First-principles data

Compound & Space group & System & Functional & Average DOS within approximately ±0.2 eV of the Fermi level [states/eV per atom] \\
\hline
BeSiCTe & R3m, rhombohedral & two-dimensional structure, 3-layer & PBE+D3(BJ) & 0.175 \\